formula; system; theory; remark; result
the gas-phase reaction CH2CHCHO → CH2CHCO + H; -; a collision-limit estimate on r²SCAN-D4//PBE0-D3(BJ) with Lindemann falloff; not checked against measurements; log10 of the upper limit to the rate constant in s⁻¹ at 300 °C in 100 Pa of N₂ -14.1
HNMe2 adsorbed on bare NiSi(010), in the setting Pnma, whose b is the shortest axis; coverage 0.89 per nm², intact; r²SCAN+rVV10; "the thin slab distorts; the surface is metastable, as it has a lower form"; "net atoms-in-molecules (Bader) charge on the adsorbate -0.06 e; work function shift upon adsorption -1.05 eV"
a-Si₃N₄ with an areal density of 4.3 per nm² for NH₂ and 4.3 per nm² for NH; "tetrakis(dimethylamido)hafnium adsorbed on a full inhibitor layer of pivalic acid (bound by tBuCOOH + NH2* → C5H9O2* + NH3; 3.4 per nm²), 1.16 nm² cell"; transition-state theory on HSE06-D3(BJ)//r²SCAN+rVV10; "not checked against measurements; one patch of a glass that a learned potential made; the slab has a lower form; with estimated vibrations"; log10 of the molecular desorption rate constant in s⁻¹ at 150 °C 12.4
the gas-phase dissociative electron attachment e⁻ + GaCl3(py) → GaCl2(py)⁻ (as loosely held pieces) + Cl; py: pyridine; ωB97M-V//ωB97X-D3(BJ); not checked against measurements; 0 K thermochemical limit for the reaction 2.04 eV
amorphous In-Ga-Zn oxide (In:Ga:Zn = 2:3:1); "In atom (with a share of the trapped electrons; neighbours O at 2.10, 2.14, 2.25 and 2.41 Å; nearest metal Ga at 2.60 Å; 4.86 Å from the defect) at interstitial H (charge -1; as a hydroxyl; nearest metals Ga at 2.5 Å, In at 2.5 Å, Ga at 2.6 Å, Ga at 3.0 Å and Ga at 3.0 Å)"; DFT-r2SCAN; "not checked against measurements; a learned potential made the glass; it may ionize in a larger cell; metals trap two of the electrons, and in HSE06 such forms are almost never as stable as charge +1; without the cell's charged background, about 0.2 eV higher per unit of positive charge; with the core hole its sign may differ"; "initial-state indium 1s core-electron binding energy minus its mean value in the film without defects -0.02 eV; defect-induced initial-state shift in the In 1s binding energy of the same atom -0.48 eV"
isolated neutral Ni–Hf atom pair; lowest electronic state found, classical scattering by the repulsive part of the potential, Ni striking Hf at rest, by laboratory energy; scalar-relativistic r²SCAN; not checked against measurements; "Sn at 133 eV 194 eV Å²; Sn at 399 eV 386 eV Å²; Sn at 1329 eV 762 eV Å²; Sn at 3986 eV 1290 eV Å²"
CHCN adsorbed on Mo(110); -; optB88-vdW//rev-vdW-DF2; the same calculation in rev-vdW-DF2 missed its lab check; energy of formation from CH₄(g), NH₃(g) and H₂(g) 1.62 eV
gas-phase reaction InMe2(OH) → InMe2 + OH; -; a collision-limit estimate on ωB97M(2)//PBE0-D3(BJ); not checked against measurements; "log10(k∞,max/s⁻¹) at 200 °C -25.9; log10(k∞,max/s⁻¹) at 300 °C -18.3; log10(k∞,max/s⁻¹) at 400 °C -12.9"
sublimation 1/2 Al2(C9H10NO)2(Me)4(s) → AlC11H16NO(g) (C9H10NO has SMILES [O-]C1CCCc2cccnc21); molecular crystal, space group C2, 1 formula unit per primitive cell, an ordered model of a disordered crystal; PBE0-D4//rev-vdW-DF2; the same calculation in rev-vdW-DF2 missed its lab check on differences between like compounds; "static sublimation energy without vibrational contributions 151.6 kJ mol⁻¹; heat of sublimation at 298 K (approximated as static energy − 2RT) 146.7 kJ mol⁻¹"
formation of BCl₂ and HCl from BCl₃ and a free H atom via gas-phase abstraction; -; PW6B95-D3(BJ)//ωB97X-D3(BJ); -; molar reaction enthalpy ΔrH at T = 298 K 65.2 kJ mol⁻¹
otherwise H-passivated 4H-SiC(000-1) surface with bilayer-high steps; "reaction SiH4(g) → SiH3* + H* (dissociative adsorption; SiH3 goes to the C atom and H to the Si atom) at an atom of a step's edge and a top atom bonded to it (bare Si and bare C), 2.62 nm² cell"; r²SCAN+rVV10; this method missed its lab check on barriers; "barrier height referenced to the adsorbed state 0.17 eV; apparent activation energy (TS relative to the separated reactants) -0.18 eV; backward reaction barrier 2.93 eV; overall reaction barrier, maximum energy rise from any state to a subsequent state 0.17 eV"
amorphous SiO₂ film surface with an areal OH density of 4.1/nm²; "reaction O-H* + Hf(OtBu)4 → O-Hf(OtBu)3* + tBuOH (Hf(OtBu)4 = tetrakis(tert-butoxo)hafnium) at a full inhibitor layer of bis(dimethylamino)dimethylsilane (bound by SiMe2(NMe2)2 + H* → SiC4H12N* + C2H7N; 2.1 per nm²), 1.45 nm² cell"; r²SCAN+rVV10; "not checked against measurements; crowded by its periodic images; one patch of a glass that a learned potential made; the slab has a lower form"; surface reaction barrier starting from the adsorbed state 1.58 eV